{"compound": "CuPt-ordered In0.5Al0.5P(11-20) slab", "system": "film thickness 16.2 Å", "method": "HSE06 hybrid DFT", "conduction band minimum below the vacuum level [eV]": 3.89}
{"compound": "Mg3P2", "space_group": "P-3m1", "system": "(11-20) surface, 8.3 Å film", "method": "r2SCAN meta-GGA", "conduction band minimum below the vacuum level [eV]": 3.11}
{"compound": "Al2SeS", "space_group": "R3m", "system": "sheet, 4 layers", "method": "PBE+D3", "remark": "doubtful", "conduction band minimum below the vacuum level [eV]": 4.13}
{"compound": "Pt3TeSSe4", "system": "two-dimensional structure", "method": "rev-vdW-DF2", "remark": "doubtful", "conduction band minimum below the vacuum level [eV]": 4.62}
{"compound": "BAlN2(100) slab", "space_group": "Pmn2_1", "system": "film thickness 9.9 Å", "method": "PBE0@PBE", "conduction band minimum below the vacuum level [eV]": 1.57}
{"compound": "Bi2Sb2Se3Te3", "system": "sheet", "method": "HSE06 hybrid DFT", "conduction band minimum below the vacuum level [eV]": 4.63}
{"compound": "zinc-blende InSb", "space_group": "F-43m", "system": "(110) surface, 13.9 Å film", "method": "DFT-LDA", "conduction band minimum below the vacuum level [eV]": 4.15, "experiment": "electron affinity = 4.59 eV (single crystal, (110) face, photoelectric threshold minus gap)"}
{"compound": "NaInSe2(11-20) slab", "space_group": "R-3m", "system": "film thickness 5.9 Å", "method": "DFT (PBEsol)", "conduction band minimum below the vacuum level [eV]": 3.73}
{"compound": "β-yttrium disilicate(110) slab", "system": "film thickness 5.4 Å", "method": "DFT (PBEsol)", "conduction band minimum below the vacuum level [eV]": 2.42}
{"compound": "CsCaBr3 (cesium calcium bromide)", "space_group": "P6_3/mmc", "system": "(10-10) slab, film thickness 13.4 Å", "method": "DFT-LDA", "conduction band minimum below the vacuum level [eV]": 2.22}
{"compound": "Bi3SbTe6", "space_group": "Pm", "system": "two-dimensional structure, N = 2 layers", "method": "DFT-LDA", "conduction band minimum below the vacuum level [eV]": 4.74}
{"compound": "Ga2AlAs3(11-20) slab", "space_group": "P3m1", "system": "film thickness 10.2 Å", "method": "r2SCAN meta-GGA", "conduction band minimum below the vacuum level [eV]": 4.22}